When Hg₂STe (P4̄m2) is calculated with PBEsol, the lowest optical phonon at the zone centre (negative if imaginary) is 19.28 cm⁻¹.